Simulation summary

r²SCAN gives Y$_{3}$AsP$_{2}$O$_{12}$ [No. 21] (remark: doubtful: the cell and its end members may not have kept one structure) an E$_{mix}$ (ref. YPO$_{4}$ and YAsO$_{4}$, both P6222) of 1.679 meV atom⁻¹.